Crystal & Symmetry & Method & Remark & E$_{onset}$ (direct absorption, α = 1/μm) [eV] & Computed E$_{onset}$ − E$_{g}$ [eV] & E$_{onset}$ (direct absorption, α = 10/μm) [eV] & Direct optical absorption coefficient α at λ = 589 nm [per μm] & Ideal solar cell efficiency η (thickness L = 0.5 μm, direct absorption) [%] \\
\hline
Na$_{2}$CaPbBr$_{6}$ & #146 & r²SCAN shifted to the HSE06 gap + SOC & - & 3.97 & 0.01 & 3.97 & 0.00 & 0.0 \\
Li2MnV(PO4)2 & P21/m & r²SCAN+U shifted to the HSE06 gap & - & 4.34 & 0.55 & 7.55 & 0.00 & 0.0 \\
MnGe$_{3}$Br$_{8}$ & #166 & r²SCAN+U+rVV10 shifted to the HSE06 gap & - & 3.43 & 0.20 & 3.79 & 0.00 & 1.5 \\
K$_{2}$Hf$_{3}$OF$_{12}$ & #166 & r²SCAN shifted to the HSE06 gap & - & 8.53 & 0.01 & 8.53 & 0.00 & 0.0 \\
argutite (germanium oxide) & - & r²SCAN shifted to the HSE06 gap & - & 4.57 & 0.83 & 6.10 & 0.00 & 0.0 \\
LiBi$_{3}$O$_{4}$Cl$_{2}$ & #38 & r²SCAN shifted to the HSE06 gap & - & 4.11 & 0.52 & 4.81 & 0.00 & 0.0 \\
C$_{22}$H$_{28}$CuN$_{2}$O$_{10}$ & #2 & r²SCAN+rVV10 shifted to the HSE06 gap & - & 4.68 & 0.73 & 5.30 & 0.00 & 0.0 \\
TlSrInF6 & Imma & r²SCAN shifted to the HSE06 gap & - & 5.98 & 0.07 & 6.13 & 0.00 & 0.0 \\
Na2PbNiF8 & Cmmm & r²SCAN+U shifted to the HSE06 gap & - & 3.16 & 0.43 & 5.95 & 0.00 & 3.1 \\
LaHP$_{2}$O$_{7}$·3H$_{2}$O & #41 & r²SCAN+rVV10 shifted to the HSE06 gap & - & 7.25 & 0.09 & 7.68 & 0.00 & 0.0 \\
K2CoO2 & P21/c & r²SCAN+U shifted to the HSE06 gap & - & 3.79 & 0.14 & 4.14 & 0.00 & 0.4 \\
Tl$_{3}$Mg$_{2}$MnCl$_{9}$ & #164 & r²SCAN+U+rVV10 shifted to the HSE06 gap & - & 5.48 & 0.55 & 5.92 & 0.00 & 0.0 \\
C$_{9}$H$_{18}$N$_{4}$O$_{6}$ & #1 & r²SCAN+rVV10 shifted to the HSE06 gap & - & 6.32 & 0.06 & 6.82 & 0.00 & 0.0 \\
La$_{4}$FeO$_{8}$ & #65 & r²SCAN+U shifted to the HSE06 gap & - & 3.39 & 0.04 & 3.69 & 0.00 & 1.7 \\
C12H8ClFN4O7 & P-1 & r²SCAN+rVV10 shifted to the HSE06 gap & - & 2.99 & 0.15 & 3.25 & 0.00 & 4.3 \\
Pm6ZnSi2S14 & P3 & r²SCAN shifted to the HSE06 gap & 4f levels left out & 3.22 & 0.43 & 3.53 & 0.00 & 3.6 \\
NaNdSeS & #160 & r²SCAN+rVV10 shifted to the HSE06 gap & 4f levels left out & 3.45 & 0.75 & 3.51 & 0.00 & 1.1 \\
HgMnF6 & R-3 & r²SCAN+U shifted to the HSE06 gap & - & 4.55 & 0.19 & 4.90 & 0.00 & 0.0 \\
Ba$_{2}$VO$_{2}$F$_{5}$ & #2 & r²SCAN shifted to the HSE06 gap & - & 5.57 & 0.46 & 5.73 & 0.00 & 0.0 \\
NaAcP$_{2}$S$_{6}$ & #2 & r²SCAN shifted to the HSE06 gap & - & 4.08 & 0.18 & 4.47 & 0.00 & 0.0 \\
C$_{15}$H$_{15}$O$_{2}$RuS & #2 & r²SCAN+rVV10 shifted to the HSE06 gap & - & 3.25 & 0.07 & 3.83 & 0.00 & 1.2 \\
Co$_{3}$(BO$_{3}$)(PO$_{4}$) (cobalt borate phosphate) & #8 & r²SCAN+U shifted to the HSE06 gap & - & 4.76 & 0.17 & 5.82 & 0.00 & 0.0 \\
LaLuO$_{3}$ (lanthanum lutetium oxide) & #167 & r²SCAN shifted to the HSE06 gap & - & 5.89 & 0.24 & 6.09 & 0.00 & 0.0 \\
CsAg$_{2}$CeBr$_{6}$ & #146 & r²SCAN+U shifted to the HSE06 gap & - & 3.35 & 0.18 & 4.87 & 0.00 & 1.2 \\
Li3Sr2US6 & C2/m & r²SCAN shifted to the HSE06 gap & - & 3.51 & 0.63 & 3.74 & 0.00 & 2.2 \\
K$_{2}$Pt(PO$_{4}$)$_{2}$ & #147 & r²SCAN shifted to the HSE06 gap & - & 4.16 & 0.02 & 4.55 & 0.00 & 0.0 \\
CuHgH$_{2}$F$_{6}$ & #14 & r²SCAN shifted to the HSE06 gap & - & 5.02 & 0.84 & 6.28 & 0.00 & 0.0 \\
KGaPH & #156 & r²SCAN shifted to the HSE06 gap & - & 2.78 & 0.02 & 3.14 & 0.00 & 7.3 \\
ZnH$_{2}$Cl$_{2}$ & #131 & r²SCAN+rVV10 shifted to the HSE06 gap & - & 6.21 & 0.00 & 6.49 & 0.00 & 0.0 \\
Tl$_{6}$BrCl$_{5}$ & #12 & r²SCAN+rVV10 shifted to the HSE06 gap & - & 2.98 & 0.04 & 3.94 & 0.00 & 4.7 \\
Sr$_{6}$Sc$_{2}$Al$_{4}$O$_{15}$ & #5 & r²SCAN shifted to the HSE06 gap & - & 6.07 & 0.29 & 6.52 & 0.00 & 0.0 \\
Na$_{2}$GeO$_{2}$(OH)$_{2}$·5H$_{2}$O & #4 & r²SCAN+rVV10 shifted to the HSE06 gap & - & 6.46 & 0.35 & 7.17 & 0.00 & 0.0 \\